Relaxed structures from a DFT study of N on As's site in Ga7AlAs8 (F-43m)

They can include metastable forms and reference structures, such as a clean host or a free molecule. Learned potentials proposed many of the starting structures, and made any amorphous part.

A periodic cell (Al4As31Ga28N), relaxed in r2SCAN with forces of up to 0.12 eV/Å left:
64
Lattice="0 11.3396 0 -11.3396 0 0 0 0 11.3396" pbc="T T T"
Al -5.676 0.029 0.034
Ga -8.499 2.84 0.01
Ga -2.859 2.837 0.019
Al -11.309 5.662 0.034
Ga -5.669 5.67 0.009
Ga -8.502 8.48 0.019
As -1.41 1.428 1.421
As -1.415 7.086 1.417
As -9.909 9.93 1.421
As -4.253 9.924 1.418
As -7.071 1.5 1.488
As -4.311 4.248 1.481
As -9.837 4.269 1.49
As -7.09 7.028 1.48
Ga -8.495 0.023 2.834
Ga -2.861 0.034 2.831
Ga -11.318 2.845 2.832
Ga -2.849 5.683 2.839
Ga -11.303 8.477 2.83
Ga -5.654 8.487 2.839
Ga -5.871 3.056 3.049
Ga -8.28 5.468 3.051
As -4.319 1.485 4.25
As -1.418 4.253 4.248
As -9.852 7.02 4.249
As -7.086 9.919 4.245
As -1.419 9.919 4.247
As -9.847 1.495 4.26
N -7.059 4.28 4.266
As -4.341 6.996 4.282
Al -5.935 5.404 5.409
Ga -8.282 3.055 5.454
Al -11.309 0.03 5.656
Ga -5.671 0.007 5.662
Ga -2.849 2.843 5.671
Ga -11.33 5.67 5.663
Ga -8.496 8.49 5.672
Ga -2.873 8.467 5.658
As -7.076 1.497 7.014
As -9.842 4.261 7.012
As -4.336 4.275 6.994
As -7.065 7.002 6.995
As -1.409 1.429 7.073
As -1.415 7.087 7.077
As -9.911 9.929 7.073
As -4.253 9.926 7.078
Ga -8.493 0.035 8.466
Ga -2.828 0.011 8.498
Ga -11.302 2.844 8.467
Ga -5.652 2.847 8.491
Ga -8.494 5.686 8.489
Ga -2.872 5.669 8.457
Ga -11.329 8.51 8.498
Ga -5.671 8.467 8.456
As -9.912 1.424 9.918
As -4.261 1.416 9.925
As -7.085 4.256 9.916
As -1.416 4.261 9.91
As -9.924 7.078 9.925
As -4.259 7.082 9.915
As -7.077 9.923 9.911
As -1.412 9.926 9.915
Ga -11.335 0.003 11.334
Ga -2.831 8.509 11.33

A periodic cell (Al4As31Ga28N, charge +2), relaxed in r2SCAN:
64
Lattice="0 11.3396 0 -11.3396 0 0 0 0 11.3396" pbc="T T T"
Al -5.689 0.078 0.043
Ga -8.525 2.826 0
Ga -5.584 5.562 0.024
Al -0.017 5.656 0.019
Ga -0.012 11.315 0.008
As -1.431 1.358 1.438
As -4.087 4.234 1.387
As -1.398 7.119 1.385
As -4.315 9.908 1.402
As -7.061 1.564 1.489
As -9.97 4.181 1.451
As -9.894 9.937 1.477
As -6.719 6.463 2.059
Ga -8.414 0.039 2.837
Ga -2.955 0.038 2.839
Ga -2.758 5.705 2.827
Ga -0.018 8.493 2.842
Ga -0.07 2.804 2.859
Ga -5.746 3.242 2.859
Ga -8.643 5.492 3.018
Ga -5.556 8.484 2.956
N -6.642 4.962 3.576
As -9.954 1.369 4.231
As -4.386 1.554 4.227
As -1.461 9.95 4.234
As -1.442 4.233 4.274
As -9.978 7.059 4.326
As -4.101 7.106 4.313
As -7.09 9.896 4.257
Al -5.807 5.624 5.203
Ga -5.67 0.003 5.628
Ga -2.899 2.839 5.681
Ga -0.072 5.649 5.702
Ga -8.528 8.505 5.682
Ga -2.768 8.537 5.74
Al -0.054 11.315 5.683
Ga -8.807 2.545 5.963
As -4.416 4.296 6.923
As -7.065 7.006 6.926
As -7.065 1.389 7.117
As -1.455 1.422 7.075
As -9.956 4.281 7.133
As -9.955 9.909 7.092
As -4.252 9.94 7.077
As -1.432 7.066 7.151
Ga -2.966 5.654 8.448
Ga -5.674 8.445 8.404
Ga -8.565 -0.001 8.509
Ga -2.844 0.002 8.511
Ga -0.064 2.821 8.522
Ga -5.661 2.882 8.496
Ga -8.417 5.674 8.464
Ga -0.009 8.495 8.531
As -9.96 1.42 9.937
As -4.261 1.423 9.911
As -7.092 4.25 9.942
As -1.464 4.277 9.893
As -9.898 7.022 9.913
As -4.312 7.09 9.934
As -1.431 9.912 9.932
As -7.037 9.953 9.874
Ga -8.74 8.769 11.07
Ga -2.772 2.763 11.301
Ga -2.864 8.51 11.333

A periodic cell (Al4As31Ga28N), relaxed in r2SCAN with forces of up to 0.12 eV/Å left:
64
Lattice="0 11.3396 0 -11.3396 0 0 0 0 11.3396" pbc="T T T"
Ga -8.539 2.804 -0.001
Al -0.009 5.675 0.001
Al -5.666 11.333 0.003
As -1.416 1.346 1.343
As -1.416 7.164 1.343
As -9.993 9.926 1.346
As -4.174 9.924 1.34
As -7.087 1.415 1.412
As -9.928 4.255 1.412
As -4.246 4.255 1.412
As -7.086 7.096 1.411
Ga -8.539 0.003 2.801
Ga -2.834 0.001 2.825
Ga -11.338 2.799 2.799
Ga -5.671 2.839 2.834
Ga -8.502 5.671 2.832
Ga -2.83 5.708 2.802
Ga -5.631 8.512 2.8
Ga 0.001 8.507 2.825
As -1.417 4.249 4.247
As -7.089 9.923 4.249
As -9.937 1.404 4.258
As -4.252 1.412 4.253
As -7.088 4.255 4.251
As -9.931 7.087 4.254
As -4.255 7.087 4.256
As -1.419 9.922 4.251
Ga -8.505 2.835 5.662
Ga -2.835 2.803 5.701
Al -5.675 5.666 5.673
Ga -0.007 5.7 5.702
Ga -8.54 8.507 5.7
Ga -2.837 8.504 5.678
Ga -5.64 11.336 5.702
Al -0.009 11.332 5.689
As -7.087 1.415 7.093
As -9.924 4.255 7.091
As -4.247 4.253 7.092
As -7.09 7.094 7.09
As -1.428 1.35 7.157
As -1.414 7.159 7.159
As -9.994 9.912 7.157
As -4.184 9.925 7.157
Ga -8.521 0.001 8.503
Ga -11.338 2.821 8.502
Ga -5.629 2.799 8.509
Ga -8.541 5.711 8.51
Ga -2.832 5.678 8.505
Ga -5.664 8.507 8.503
Ga -0.224 8.725 8.727
Ga -2.619 11.121 8.722
As -9.996 1.345 9.935
As -4.187 1.333 9.925
As -7.09 4.25 9.918
As -1.416 4.248 9.919
As -10.007 7.154 9.925
As -4.185 7.157 9.921
As -7.09 9.924 9.92
N -1.42 9.928 9.926
Ga -2.617 8.721 11.116
Ga -0.22 11.119 11.125
Ga -2.838 2.821 11.333
Ga -5.642 5.699 11.333
Ga -8.52 8.504 11.333

A periodic cell (Al4As31Ga28N, charge +2), relaxed in r2SCAN:
64
Lattice="0 11.3396 0 -11.3396 0 0 0 0 11.3396" pbc="T T T"
Al -5.75 0.008 0.028
Ga -2.742 8.916 0.002
As -1.788 0.808 0.829
As -1.426 7.226 1.345
As -7.107 1.449 1.441
As -4.2 4.239 1.42
As -9.935 4.28 1.355
As -7.064 7.035 1.4
As -9.875 9.851 1.394
As -4.418 9.892 1.462
Ga -5.652 2.845 2.836
Ga -8.486 5.66 2.821
Ga -2.83 5.754 2.783
Ga -11.322 8.496 2.836
Ga -2.937 11.227 2.824
Ga -8.483 11.331 2.819
Ga -5.727 8.434 2.875
Ga -11.098 3.069 3.059
As -4.208 1.422 4.237
As -7.076 4.248 4.241
As -9.89 7.089 4.238
As -1.419 9.913 4.23
As -9.956 1.346 4.265
As -1.463 4.259 4.263
As -4.252 7.092 4.274
As -7.039 9.941 4.281
Ga -8.493 2.822 5.631
Ga -11.269 5.639 5.641
Ga -8.445 8.495 5.649
Al -5.66 5.66 5.666
Ga -2.825 8.53 5.677
Ga -5.545 11.324 5.725
Al -0.086 11.326 5.702
Ga -2.83 2.775 5.752
As -7.071 1.403 7.028
As -1.419 7.033 7.044
As -9.882 9.961 7.04
As -9.883 4.231 7.082
As -4.238 4.274 7.094
As -7.046 7.095 7.091
As -1.44 1.336 7.225
As -4.097 9.941 7.236
Ga -11.028 8.217 8.203
Ga -5.73 2.881 8.43
Ga -11.326 2.835 8.482
Ga -8.46 5.664 8.485
Ga -2.819 5.675 8.547
Ga -5.615 8.505 8.501
Ga -8.437 11.334 8.483
Ga -2.744 11.332 8.927
As -9.888 1.398 9.857
As -4.425 1.451 9.903
As -1.415 4.223 9.92
As -7.052 4.291 9.93
As -4.099 7.238 9.943
As -7.072 9.901 9.902
As -9.907 7.045 9.954
N -1.819 10.65 10.658
Ga -2.926 2.811 11.232
Ga -11.207 11.154 11.158
Ga -8.491 2.827 11.326
Ga -5.546 5.725 11.326
Al -0.084 5.692 11.335
Ga -8.437 8.473 11.321

A periodic cell (Al8As63Ga56N), relaxed in r2SCAN:
128
Lattice="-11.3396 0 11.3396 0 11.3396 11.3396 -11.3396 11.3396 0" pbc="T T T"
Ga -11.338 11.341 0.002
As -1.415 1.418 1.421
As -4.252 4.252 1.418
As -7.088 7.088 1.418
As -9.921 9.923 1.42
Ga -2.835 5.664 2.844
Ga -11.345 8.508 2.84
Ga -5.676 8.506 2.843
Ga -14.172 11.336 2.84
As -4.256 1.418 4.254
As -7.085 4.256 4.255
As -1.402 4.254 4.253
As -9.924 7.086 4.253
As -4.257 7.086 4.255
As -12.758 9.922 4.266
As -7.088 9.936 4.254
As -9.85 12.829 4.264
Ga -8.504 2.835 5.667
Ga -2.834 2.842 5.664
Al -5.67 5.67 5.672
Ga -8.5 8.505 5.664
Al -11.306 11.372 5.668
As -7.085 12.823 7.022
As -9.856 15.592 7.027
As -7.088 1.417 7.087
As -9.921 4.252 7.088
As -4.253 4.253 7.087
As -12.759 7.079 7.077
As -7.085 7.088 7.085
As -1.417 7.087 7.088
As -15.599 9.92 7.08
As -9.919 9.925 7.08
As -4.252 9.922 7.09
As -12.756 12.76 7.078
Ga -11.344 2.839 8.509
Ga -5.676 2.842 8.505
Ga -8.496 5.665 8.505
Ga -11.34 8.502 8.503
Ga -5.674 8.506 8.509
Ga -19.84 11.335 8.508
Ga -14.176 11.34 8.504
Ga -8.507 11.37 8.474
Ga -11.313 14.171 8.476
Ga -14.173 17.005 8.507
As -9.921 1.419 9.925
As -12.759 4.268 9.922
As -7.089 4.252 9.938
As -15.602 7.077 9.92
As -9.92 7.078 9.924
As -4.252 7.088 9.926
As -18.413 9.921 9.921
As -12.757 9.922 9.922
As -7.096 9.923 9.924
As -1.416 9.926 9.921
As -15.602 12.76 9.924
As -9.917 12.763 9.925
As -4.255 12.758 9.925
As -12.758 15.585 9.925
As -7.089 15.592 9.904
As -9.924 18.427 9.925
Ga -14.17 2.838 11.336
Ga -19.841 8.508 11.335
Ga -14.176 8.502 11.338
Ga -2.833 8.508 11.342
Ga -11.341 11.338 11.341
Al -5.672 11.338 11.338
Ga -8.497 14.184 11.341
Al -11.343 17.009 11.338
Ga -5.68 16.999 11.339
Al -11.305 5.666 11.374
Ga -8.507 8.472 11.369
Al -17.012 11.371 11.374
Ga -19.85 14.169 11.359
Ga -14.207 14.171 11.369
Ga -17.003 17.015 11.353
As -9.849 4.262 12.832
As -7.086 7.022 12.825
As -12.757 7.077 12.759
As -15.6 9.922 12.761
As -9.915 9.922 12.765
As -4.254 9.924 12.758
As -18.417 12.829 12.83
As -12.757 12.764 12.765
As -7.085 12.756 12.753
As -15.655 15.594 12.826
As -9.925 15.596 12.755
As -12.757 18.427 12.756
Ga -11.312 8.473 14.171
Ga -8.496 11.342 14.183
Ga -19.849 11.357 14.171
Ga -14.208 11.369 14.172
Ga -22.661 14.169 14.171
Ga -11.338 14.184 14.183
Ga -5.673 14.175 14.175
Ga -14.19 17.025 14.175
Ga -8.505 17.006 14.175
Ga -16.995 19.828 14.174
Ga -17.213 14.39 14.391
Ga -19.627 16.805 14.393
As -9.857 7.024 15.593
As -12.759 9.923 15.584
As -7.09 9.904 15.592
As -15.656 12.825 15.596
As -9.926 12.755 15.595
N -18.4 15.618 15.62
As -12.776 15.59 15.592
As -15.678 18.342 15.609
Ga -19.63 14.39 16.808
Al -17.265 16.753 16.754
Ga -14.174 8.506 17.006
Al -11.344 11.338 17.007
Ga -5.68 11.336 17.001
Ga -17.002 11.35 17.016
Ga -14.191 14.174 17.027
Ga -22.665 17.015 17.017
Ga -11.341 16.998 17
Ga -19.846 19.827 17.026
Ga -14.215 19.805 17.005
As -15.678 15.608 18.343
As -18.409 18.341 18.342
As -9.923 9.925 18.426
As -12.754 12.756 18.427
Ga -11.337 8.506 19.844
Ga -14.175 11.344 19.845
Ga -16.996 14.173 19.828
Ga -19.846 17.026 19.829
Ga -14.215 17.007 19.803
Ga -17.012 19.804 19.804

A periodic cell (Al4As31Ga28N), relaxed in HSE06:
64
Lattice="0 11.3396 0 -11.3396 0 0 0 0 11.3396" pbc="T T T"
Al -5.676 0.029 0.034
Ga -8.499 2.84 0.01
Ga -2.859 2.837 0.019
Al -11.309 5.662 0.034
Ga -5.669 5.67 0.009
Ga -8.502 8.48 0.019
As -1.41 1.428 1.421
As -1.415 7.086 1.417
As -9.909 9.93 1.421
As -4.253 9.924 1.418
As -7.071 1.5 1.488
As -4.311 4.248 1.481
As -9.837 4.269 1.49
As -7.09 7.028 1.48
Ga -8.495 0.023 2.834
Ga -2.861 0.034 2.831
Ga -11.318 2.845 2.832
Ga -2.849 5.683 2.839
Ga -11.303 8.477 2.83
Ga -5.654 8.487 2.839
Ga -5.871 3.056 3.049
Ga -8.28 5.468 3.051
As -4.319 1.485 4.25
As -1.418 4.253 4.248
As -9.852 7.02 4.249
As -7.086 9.919 4.245
As -1.419 9.919 4.247
As -9.847 1.495 4.26
N -7.059 4.28 4.266
As -4.341 6.996 4.282
Al -5.935 5.404 5.409
Ga -8.282 3.055 5.454
Al -11.309 0.03 5.656
Ga -5.671 0.007 5.662
Ga -2.849 2.843 5.671
Ga -11.33 5.67 5.663
Ga -8.496 8.49 5.672
Ga -2.873 8.467 5.658
As -7.076 1.497 7.014
As -9.842 4.261 7.012
As -4.336 4.275 6.994
As -7.065 7.002 6.995
As -1.409 1.429 7.073
As -1.415 7.087 7.077
As -9.911 9.929 7.073
As -4.253 9.926 7.078
Ga -8.493 0.035 8.466
Ga -2.828 0.011 8.498
Ga -11.302 2.844 8.467
Ga -5.652 2.847 8.491
Ga -8.494 5.686 8.489
Ga -2.872 5.669 8.457
Ga -11.329 8.51 8.498
Ga -5.671 8.467 8.456
As -9.912 1.424 9.918
As -4.261 1.416 9.925
As -7.085 4.256 9.916
As -1.416 4.261 9.91
As -9.924 7.078 9.925
As -4.259 7.082 9.915
As -7.077 9.923 9.911
As -1.412 9.926 9.915
Ga -11.335 0.003 11.334
Ga -2.831 8.509 11.33

A periodic cell (Al4As31Ga28N, charge +2), relaxed in HSE06 with forces of up to 0.16 eV/Å left:
64
Lattice="0 11.3396 0 -11.3396 0 0 0 0 11.3396" pbc="T T T"
Al -5.687 0.078 0.047
Ga -8.531 2.818 0.001
Ga -5.571 5.554 0.019
Al -0.023 5.651 0.018
Ga -0.016 11.318 0.016
As -1.432 1.363 1.448
As -9.962 4.193 1.45
As -4.085 4.221 1.388
As -1.402 7.122 1.378
As -4.31 9.907 1.402
As -7.054 1.569 1.483
As -9.9 9.942 1.488
As -6.692 6.451 2.067
Ga -8.405 0.041 2.832
Ga -2.957 0.039 2.843
Ga -2.758 5.701 2.822
Ga -0.022 8.488 2.845
Ga -0.065 2.812 2.86
Ga -5.75 3.24 2.856
Ga -8.633 5.496 3.019
Ga -5.551 8.489 2.962
N -6.642 4.957 3.577
As -9.958 1.36 4.225
As -4.392 1.557 4.215
As -1.458 9.954 4.23
As -1.453 4.226 4.278
As -9.969 7.064 4.322
As -4.097 7.105 4.313
As -7.097 9.889 4.259
Al -5.802 5.624 5.201
Ga -5.675 0.008 5.62
Ga -2.91 2.831 5.684
Ga -0.069 5.647 5.693
Ga -8.528 8.502 5.696
Ga -2.767 8.543 5.742
Al -0.058 11.318 5.688
Ga -8.83 2.522 5.985
As -4.412 4.309 6.921
As -7.05 7.003 6.92
As -7.06 1.387 7.123
As -1.455 1.428 7.08
As -9.955 4.288 7.141
As -1.433 7.057 7.146
As -9.962 9.911 7.095
As -4.259 9.95 7.073
Ga -5.677 8.451 8.401
Ga -2.848 0.005 8.511
Ga -0.054 2.815 8.529
Ga -5.66 2.894 8.49
Ga -8.406 5.68 8.466
Ga -2.97 5.656 8.455
Ga -0.014 8.487 8.528
Ga -8.559 11.332 8.508
As -9.955 1.405 9.937
As -4.273 1.426 9.904
As -1.462 4.274 9.886
As -9.903 7.013 9.911
As -4.316 7.1 9.933
As -1.424 9.919 9.925
As -7.032 9.954 9.881
As -7.096 4.246 9.951
Ga -8.769 8.79 11.052
Ga -2.771 2.757 11.296
Ga -2.861 8.518 11.323

A periodic cell (Al4As31Ga28N), relaxed in DD-RSH-CAM with forces of up to 0.12 eV/Å left:
64
Lattice="0 11.3396 0 -11.3396 0 0 0 0 11.3396" pbc="T T T"
Al -5.679 0.032 0.034
Ga -8.497 2.842 0.008
Ga -2.864 2.838 0.024
Al -11.306 5.661 0.033
Ga -5.667 5.673 0.006
Ga -8.499 8.475 0.025
As -1.41 1.429 1.419
As -1.407 7.082 1.412
As -9.911 9.928 1.418
As -4.256 9.932 1.412
As -7.071 1.498 1.489
As -9.842 4.267 1.488
As -4.314 4.255 1.483
As -7.085 7.024 1.484
Ga -8.496 0.016 2.833
Ga -2.862 0.038 2.832
Ga -11.32 2.841 2.835
Ga -2.849 5.686 2.837
Ga -11.301 8.476 2.832
Ga -5.655 8.492 2.836
Ga -5.873 3.063 3.053
Ga -8.276 5.464 3.054
As -4.319 1.492 4.248
As -1.418 4.257 4.245
As -9.848 7.018 4.247
As -7.082 9.922 4.248
As -9.843 1.491 4.262
N -7.058 4.281 4.271
As -4.349 6.993 4.278
As -1.414 9.925 4.25
Al -5.939 5.4 5.407
Ga -8.28 3.06 5.457
Al -11.307 0.032 5.658
Ga -5.666 0.01 5.662
Ga -2.845 2.842 5.669
Ga -11.33 5.67 5.662
Ga -8.498 8.493 5.669
Ga -2.874 8.464 5.656
As -7.078 1.494 7.011
As -9.844 4.263 7.013
As -4.339 4.271 6.989
As -7.067 7 6.989
As -1.408 1.422 7.072
As -1.415 7.086 7.076
As -9.915 9.932 7.072
As -4.253 9.922 7.075
Ga -8.495 0.039 8.467
Ga -2.831 0.006 8.499
Ga -11.302 2.844 8.466
Ga -5.655 2.842 8.489
Ga -8.494 5.685 8.491
Ga -2.871 5.666 8.455
Ga -11.333 8.51 8.499
Ga -5.671 8.466 8.456
As -9.913 1.428 9.92
As -4.263 1.413 9.928
As -7.081 4.256 9.915
As -1.412 4.261 9.916
As -9.924 7.077 9.928
As -4.253 7.083 9.912
As -7.078 9.926 9.915
As -1.413 9.927 9.916
Ga -11.336 0.003 11.334
Ga -2.83 8.508 11.331

A periodic cell (Al4As31Ga28N, charge +2), relaxed in DD-RSH-CAM with forces of up to 0.20 eV/Å left:
64
Lattice="0 11.3396 0 -11.3396 0 0 0 0 11.3396" pbc="T T T"
Al -5.69 0.081 0.049
Ga -8.531 2.816 -0.001
Ga -5.577 5.56 0.023
Al -0.024 5.649 0.018
Ga -0.01 11.313 0.021
As -9.965 4.192 1.445
As -4.089 4.218 1.39
As -1.4 7.122 1.374
As -4.315 9.91 1.395
As -1.432 1.357 1.45
As -7.047 1.573 1.484
As -9.89 9.935 1.493
As -6.699 6.449 2.074
Ga -8.4 0.043 2.83
Ga -2.966 0.041 2.844
Ga -2.759 5.702 2.821
Ga -0.021 8.488 2.846
Ga -0.066 2.811 2.86
Ga -5.758 3.244 2.865
Ga -8.642 5.488 3.029
Ga -5.557 8.49 2.955
N -6.65 4.958 3.582
As -9.957 1.359 4.224
As -4.4 1.562 4.212
As -1.458 9.958 4.227
As -1.455 4.225 4.278
As -9.97 7.065 4.325
As -4.103 7.103 4.316
As -7.099 9.888 4.257
Al -5.811 5.619 5.194
Ga -5.675 0.007 5.617
Ga -2.913 2.83 5.684
Ga -0.072 5.647 5.694
Ga -8.529 8.504 5.697
Ga -2.766 8.544 5.745
Al -0.058 11.317 5.685
Ga -8.811 2.539 5.965
As -4.422 4.316 6.909
As -7.044 6.997 6.91
As -7.055 1.393 7.118
As -1.45 1.427 7.078
As -9.947 4.293 7.135
As -9.964 9.915 7.094
As -4.262 9.951 7.073
As -1.434 7.055 7.152
Ga -5.68 8.448 8.397
Ga -2.848 0.004 8.511
Ga -0.05 2.819 8.526
Ga -5.66 2.899 8.489
Ga -8.4 5.682 8.464
Ga -2.979 5.656 8.454
Ga -0.009 8.483 8.533
Ga -8.552 11.332 8.509
As -9.955 1.404 9.934
As -4.279 1.424 9.905
As -1.463 4.28 9.884
As -9.896 7.006 9.921
As -4.321 7.102 9.934
As -1.422 9.92 9.925
As -7.023 9.951 9.887
As -7.097 4.248 9.953
Ga -8.74 8.765 11.078
Ga -2.769 2.755 11.296
Ga -2.862 8.518 11.321
